## LiWP2O7 in C2, (021) surface
r2SCAN+U results
remark: may be polar
surface energy: 1.10 J/m2

## Cu2MgSiSe2S2 in C2
DFT (r2SCAN) results
volume: 20.1 Å³/atom

## NiCoV4O12 in C2
r2SCAN+U results
shear modulus: 34 GPa
Young's modulus: 88 GPa

## Li2ThPt2 in R-3m
DFT (r2SCAN) results
phonon-limited resistivity at 300 K: 20.5 μΩ cm

## pyrite-type PtBi2 in Pa-3
DFT (r2SCAN) results
density: 13.13 g/cm³
energy above competing phases: 13 meV/atom
cohesive energy: 3.68 eV/atom
states at Fermi level: 0.28 per eV per atom
measured: density = 13.526 g/cm³ (pyrite, 298 K)

## Zr3GeO8 in I-42m
at 1064 nm, r2SCAN carried to HSE06's gap by Miller's rule results
largest d for like polarisations at 1064 nm: 3.41 pm/V
powder's d at 1064 nm: 2.50 pm/V
phase-matched d²/n³ at 1064 nm: 0.47 pm²/V²

## Mg3P2 in Ia-3
r2SCAN+rVV10 results
share of the heat-carrying phonons' scattering that is by four-phonon collisions at 300 K by the Boltzmann equation in r2SCAN: 3.9 %

## antiperovskite Mg3SbN
DFT (r2SCAN) results
volume: 16.5 Å³/atom

## Cu2SiTe3 in Cc
DFT (r2SCAN) results
shear modulus: 29 GPa
Young's modulus: 74 GPa

## Sc6Ni16Ge7 in Fm-3m
DFT (r2SCAN) results
remark: the magnetic order is undecided
largest atomic moment: 0.04 μB
magnetisation: 0.03 T
size of the spin polarisation at Fermi level: 1 %
lead of parallel spins over the best other order: 3 meV per magnetic atom

## LiAlSe2 in I-42d
r2SCAN+rVV10 results
shear modulus: 20 GPa
Young's modulus: 51 GPa

## calcite-type AlBO3
r2SCAN+rVV10 results
energy of formation: -3.02 eV/atom

## Ba2Nb2TeO10 in Pbca
r2SCANh results
remark: without LO-TO splitting
top optical phonon: 900 cm-1

## monoclinic LaTaO4
DFT (r2SCAN) results
theoretical band gap: 3.98 eV

## Sr6ScAl(BO3)6 in R-3
DFT (r2SCAN) results
lattice thermal conductivity along a at 300 K by the Boltzmann equation in r2SCAN: 2.63 W/(m K)
lattice thermal conductivity along b at 300 K by the Boltzmann equation in r2SCAN: 2.63 W/(m K)
lattice thermal conductivity along c at 300 K by the Boltzmann equation in r2SCAN: 3.47 W/(m K)
free path beyond which half of the heat is carried at 300 K by the Boltzmann equation in r2SCAN: 25.5 nm
mean lattice thermal conductivity with one isotope of each element at 300 K by the Boltzmann equation in r2SCAN: 2.93 W/(m K)
share of the heat-carrying phonons' scattering that is by four-phonon collisions at 300 K by the Boltzmann equation in r2SCAN: 5.9 %

## ZnNiSi2O6 in C2/c, (010) surface
DFT (r2SCAN) results
ionization energy: 6.47 eV

## La3GdO in Pm-3m
r2SCAN+rVV10, with independent particles results
film's extinction coefficient k at 193 nm: 1.26
film's refractive index n at 193 nm: 1.03

## PrPd4Sb2 in P42/mnm, (310) surface
DFT (r2SCAN) results
work function: 4.06 eV

## Co2Ir in Cm
DFT (r2SCAN) results
net moment: 1.44 μB/atom

## TaNbB in Cmcm, (041) surface
r2SCAN+rVV10 results
work function: 4.98 eV

## Gd2Mn2Si2C in C2/m
DFT (r2SCAN) results
volume: 16.8 Å³/atom

## NdCF in C2/m
rev-vdW-DF2 results
remark: 4f moments left out
net moment: 0.00 μB/atom

## Ca2Mn3O8 in C2/m, temperature: 300
Boltzmann equation in PET-OMat, on a structure that the potential relaxed and DFT didn't results
share of the lattice thermal conductivity that is tunnelling between modes at 300 K by the Boltzmann equation in a learned potential: 2.42 %
share of the heat-carrying phonons' scattering that is by four-phonon collisions at 300 K by the Boltzmann equation in a learned potential: 3.2 %
free path beyond which half of the heat is carried at 300 K by the Boltzmann equation in a learned potential: 46.5 nm
lattice thermal conductivity along a at 300 K by the Boltzmann equation in a learned potential: 9.35 W/(m K)
lattice thermal conductivity along b at 300 K by the Boltzmann equation in a learned potential: 14.96 W/(m K)
lattice thermal conductivity along c at 300 K by the Boltzmann equation in a learned potential: 16.01 W/(m K)

## Sr2SeS in R-3m
phonons at Γ and the response to a field (r2SCAN+rVV10) results
static permittivity, as AMSET was given it: 10.2
polar phonon's effective energy: 31 meV

## Na4GeO4 in P-1
a learned potential, at 300 K with vibrations, on a structure that the potential relaxed and DFT didn't results
volume at 300 K with vibrations by a learned potential: 13.63 Å³ per atom

## CaBi2 in Cmcm
HSE06, intrinsic part, bands filled at 300 K results
spin Hall conductivity in HSE06: 422 ħ/e S/cm
spin Hall conductivity in HSE06 with the spin along its own flow: 291 ħ/e S/cm

## VMo2Re in Immm
DFT (r2SCAN) results
net moment: 0.00 μB/atom

## CsCl-type GdAl in Pm-3m, (221) surface
DFT (r2SCAN) results
work function: 3.37 eV

## rock-salt SrPo
hybrid DFT (HSE06) results
lattice thermal conductivity in its best direction at 300 K by the Boltzmann equation in HSE06: 5.60 W/(m K)

## LiCaSb in Pnma
DFT (r2SCAN) results
net moment: 0.00 μB/atom

## LiBi4Nb3O14 in C2/c
r2SCAN+rVV10 results
energy of formation: -2.25 eV/atom

## InAsS in Pnma
DFT (LDA) results
energy of formation: -0.32 eV/atom